Formula & Space group & Case & Functional & Remark & Result \\
\hline
bare Al(111) & - & surface Al atom (bonded to 9 Al, and to C of the adsorbate; level with the adsorbate-free surface's top heavy atom) beside the adsorbed product of the step Ni(CO)4 → Ni(CO)3* + CO*, coverage 0.91 per nm² & r2SCAN on r2SCAN+rVV10 geometries & the product may have lower forms & ground-state QTAIM charge of Al 0.57 e; net Bader charge of the core-ionized aluminum atom, core-hole charge included -0.77 e \\
H2O on acac-precovered Mo(110) (2.3 acac/nm²) & - & 1.75 nm² cell, acac: acetylacetonate & optB88-vdW//rev-vdW-DF2 & the same calculation in rev-vdW-DF2 missed its lab check on clean surfaces; the layer has a lower arrangement that the search missed; the clean surface's cell may differ in width & adsorption energy relative to that on the clean surface (positive = destabilized) -0.15 eV \\
CH3CH2C(O)CHCCCH* on Ir(100) & - & - & optB88-vdW//rev-vdW-DF2 & the same calculation in rev-vdW-DF2 missed its lab check & formation energy E_f with respect to gaseous CH4, H2O and H2 6.10 eV \\
a-In-Ga-O (cation ratio In:Ga = 1:5) & - & Ga atom (bonded to 4 O; 3.57 Å from the defect) at interstitial H (charge -1; as a hydroxyl; nearest metals Ga at 2.4 Å, Ga at 2.5 Å, In at 2.6 Å, Ga at 3.0 Å and Ga at 3.1 Å) & HSE06 on r2SCAN geometries & such values missed their lab check; a learned potential made the glass; metals trap two of the electrons, and in HSE06 such forms are almost never as stable as charge +1 & C_Q (e²qQ/h) of ⁷¹Ga -17.9 MHz \\
reaction PtCl2(CO)2* → PtCl2(CO)* + CO* on Si-terminated PtSi(011) (axes b < a < c) precovered with 3.8 N(CH3)2 per nm² & - & A = 1.58 nm² & harmonic transition-state theory on rev-vdW-DF2 & this method missed its lab check on clean surfaces' barriers; any barrier to entering the layer is left out; DFT didn't follow the whole path; may be too fast, as any rise to the separated fragments isn't counted & base-10 logarithm of the reaction probability per incident gas molecule at 300 °C, if not blocked by the layer -0.5 \\
the reaction AlH(N(CH3)2)2* → Al(N(CH3)2)2* + H* on Al/Ru-terminated RuAl(110) & - & - & harmonic transition-state theory on optB88-vdW//rev-vdW-DF2 & the same calculation in rev-vdW-DF2 missed its lab check on barriers & log10 k_fwd (s⁻¹) at 200 °C 10.4; log10 k_fwd (s⁻¹) at 300 °C 11.0; log10 k_fwd (s⁻¹) at 400 °C 11.3; log10 of the reactive sticking coefficient at 300 °C 0.0 \\
α-cristobalite SiO2(101) at a hydroxyl coverage of 4.9 nm⁻² (one OH per silanol Si) & - & reaction Zn-O-H* + Zr(NMe2)4 → Zn-O-Zr(NMe2)3* + HNMe2 (next cycle's ligand exchange; following O-H* + ZnMe2 → O-ZnMe* + CH4 and then O-ZnMe* + H2O → O-Zn(OH)* + CH4; the grafted Zn is bonded to one O and one OH of the surface), simulation cell of area 1.63 nm² & r2SCAN+rVV10 & this method missed its lab check on barriers; a barrierless path may exist & ΔE‡ relative to the adsorbed reactants 0.31 eV; TS energy relative to isolated reactants -1.68 eV; reverse barrier from the adsorbed products 1.21 eV; maximum rise in energy from any state to a later one on the full reaction and desorption profile 1.32 eV \\
isolated S atom on suspended monolayer h-BN with one B monovacancy & - & at its landing site & r2SCAN+rVV10 & - & distance from the midplane of the sheet 1.08 Å; QTAIM charge of S 1.19 e; μ_S (PAW sphere) 0.31 Bohr magnetons; shortest distance between the guest S and the N atoms of the sheet 1.67 Å; largest shift in position of a sheet atom 0.83 Å; total spin magnetic moment 1 Bohr magnetons \\
Ga dangling bond with three N back-bonds plus an added Br atom near the interface between Si3N4 and the polar faces of GaN & - & d = 0.6 Å into GaN, interface 1: Ga-polar GaN(0001)/Si3N4 & DFT-HSE06 & one site in one model; the passivant also bonds to other atoms & net spin moment of the cell at charge +1 1 Bohr magnetons; d_min of the Br atom (bond to Ga, q = +1) 2.289 Å; IAO charge on the bromine atom (q = +1) -0.02 e; Hirshfeld spin moment of the N atom carrying the most spin, charge state +1 0.63 Bohr magnetons \\
Ge(111) surface with each topmost Ge atom bonded to one H atom & - & etch step (*Ge)GeBr3 + HCl(g) → *GeH + GeBr3Cl(g) (HCl breaking the last Ge-Ge back bond), in-plane cell area of 1.25 nm² & r2SCAN+rVV10 & - & Ge-Cl distance at the transition state (a bond that the reaction forms) 2.69 Å; Ge-H distance at the transition state (a bond that the reaction forms) 1.92 Å; chlorine–hydrogen separation in the transition state for the bond that breaks 1.84 Å; scissile Ge–Ge bond length in the transition-state geometry 3.04 Å; lower bound on the magnitude of the TS imaginary frequency 905 1/cm \\
alpha-quartz germanium(IV) oxide & P3121, no. 152 & P_Ge-Al_Ge, charge +1, spin 1/2, about C1 symmetry, nucleus: Ge with 4 O at 1.72 to 1.83 Å, 1.83 Å from the atom with the most spin & PBEsol on HSE06 geometries & HSE06, which gave the structure, may spread the hole too far & ⁷³Ge quadrupolar coupling constant -31.0 MHz; atomic spin population (Voronoi partitioning) -0.006 electrons \\
(Na, Nb) co-substituted perovskite SrTiO3 (2 Na on Sr sites and 2 Nb on Ti sites per 8 formula units) & - & single SQS, zero stress, space group P1 & r2SCAN+rVV10 & not checked against measurements; functionals give different space groups & average distance from Na to its bonded neighbors 2.707 Å; min. Na bond length 2.450 Å; Na effective coordination number 10.2; largest deviation of Na from its ideal lattice site 0.17 Å; average distance from Sr to its bonded neighbors 2.701 Å; min. Sr bond length 2.549 Å \\
wurtzite-type GaN with beryllium substituted on 4.17% and zirconium on 4.17% of the cation sites & - & σ = 0, single SQS configuration, Ga44Be2Zr2N48 & DFT-HSE06 & not checked against measurements & ε11^S (static, ⊥ c) 9.67; static relative permittivity εr along c at constant strain 10.93 \\
aqueous cleavage of the Si-O bond of Si(CH3)2-O in the ring Si(CH3)2O(SiH2O)2 (a cluster model of a low-k organosilicate) by H3PO4 & - & adduct-free direct pathway, 1 M etchant, 3 added explicit waters & PBE0-D3(BJ)/SMD//B3LYP-D4 & this method missed its lab check & maximum Gibbs energy rise from the reactants or any minimum to a later transition state at 25 °C 98.2 kJ/mol; log10 of the pseudo-first-order Eyring rate constant per bond in s⁻¹ at 25 °C and 1 mol/L etchant -4.4 \\
polar Pca2₁ HfO2 containing Sr on 3.12% of cation sites together with compensating O-site vacancies on 1.56% of O sites & - & (001) film with εxx = εyy = +2% in the film plane, one Hf31SrO63 SQS supercell, all polar units switched together via the tetragonal phase & DFT-r2SCAN & not checked against measurements; the tetragonal structure is no minimum here, so the path may pass by others & ferroelectric switching barrier 52.7 meV per formula unit; E_reversed − E_initial (dopants fixed in place) 21.2 meV per formula unit; half of the polarisation reversal 2P_s along the c-axis 39.2 μC cm⁻² \\
m-hafnium(IV) oxide & - & Cu_i-La_Hf, total magnetic moment 1 μB for q = +1 and 0 μB for q = 0 & HISS + one-dimensional multiphonon theory with HSE06 coupling & one vibration describes it poorly; other routes probably dominate; such values missed their lab check badly, and real capture can be far faster & electron capture cross-section σn at 300 K via direct multiphonon emission, defect charge q = +1 before capture 9.8e-24 cm² \\
Zn4SeS3 & P-43m, no. 215 & Re_Zn center, ordered alloy, μ(Re) = 0 eV, μ(Zn) = 0 eV, with μ = 0 for each pure element & r2SCAN with HSE06 band edges & the defect may not keep this charge in a larger cell; not checked against measurements & formation energy (charge -2, Fermi level at VBM) 10.82 eV; formation energy (charge -3, Fermi level at VBM) 14.52 eV \\
hydroxylated α-Al2O3(0001) surface with 15.3 bridging OH groups per nm² & - & band of the O-H stretch of hydrogen-bonded OH bonded to two Al (the lower in wavenumber of 2 such; one mode per cell) at the reacting site after the step O-H* + MoOCl4 → O-MoOCl3* + HCl, simulation cell of 1.4 nm² & r2SCAN+rVV10 & such values missed their lab check in r2SCAN+rVV10; the product may have lower forms & harmonic vibrational frequency 3588 1/cm; ω_harm (D in place of H) 2612 1/cm \\
cadmium(II) telluride (CdTe) & F-43m, no. 216 & sheared along [-1-12] on (111), cell otherwise free to relax & DFT-r2SCAN & - & separation of the cadmium–tellurium neighbours most extended by the load when sheared to 17.5% strain 2.869 Å; separation of the cadmium–tellurium neighbours most extended by the load when sheared to 21% strain 2.887 Å; separation of the cadmium–tellurium neighbours most extended by the load when sheared to 24.5% strain 2.908 Å \\
bare AlN(10-10) surface & - & surface N atom (bonded to 4 Al, and to W of the adsorbate; 0.8 Å below the adsorbate-free surface's top heavy atom) beside reacted W(NtBu)2(NMe2)2 (split into C10H24N3W (on Al and N) and C2H6N (on Al)), adsorbate coverage of 0.59 per nm² & r2SCAN+rVV10 & other products may be lower & smallest bond length d(N–Al) 1.90 Å; maximum bond distance r_max(N–Al) 1.97 Å; N–W bond length to the adsorbate 2.69 Å \\
3C-carborundum & F-43m, no. 216 & Pt_Si center, 3C polytype, charge +1, spin 1/2, about C1 symmetry, nucleus: Si with 4 C at 1.88 to 1.90 Å, 3.15 Å from the atom with the most spin & r2SCAN on HSE06 geometries & the isotropic part lacks core polarization & isotropic ²⁹Si hyperfine parameter A_iso -17.0 MHz; axial component b of the ²⁹Si hyperfine tensor (A∥ = a + 2b) -1.50 MHz \\
a-Ga-Zn-O (cation ratio Ga:Zn = 5:1) & - & O atom (bonded to 3 Ga at 1.82 to 1.92 Å) (the higher in coupling of 2 such), melt-quench model no. 4, without defects & DFT-r2SCAN & such values missed their lab check; a learned potential made the glass & oxygen-17 quadrupolar coupling C_Q 5.71 MHz; EFG asymmetry parameter η 0.17 \\
β-Si3N4(0001) with 6.0 NH2 and 6.0 NH per nm² & - & etch step (*N)2(*NH)Si(NH2) + HBr(g) → (*N)2(*NH)SiBr + NH3(g) (HBr replacing NH2), 1.50 nm² cell & ωB97M-V//r2SCAN+rVV10 with a CCSD(T) cluster correction & r2SCAN+rVV10 missed its lab check on barriers; a higher saddle may lie on the way; the saddle covers only a later part of the step & reaction barrier with respect to the adsorbed reactant 1.95 eV \\
Nb4N3 & I4/mmm, no. 139 & vacancy-mediated Ti diffusion, Nb-substitutional, in a pair with V_Nb, rich limits at Δμi = 0 or zero vacancy formation energy, whichever is reached first, without other compounds & RPBE on r2SCAN geometries & the same calculation in r2SCAN missed its lab check; diffusion in real samples may be far faster & activation energy of diffusion with equilibrium vacancies, Nb-rich 4.61 eV; activation energy of diffusion with equilibrium vacancies, N-rich 3.24 eV \\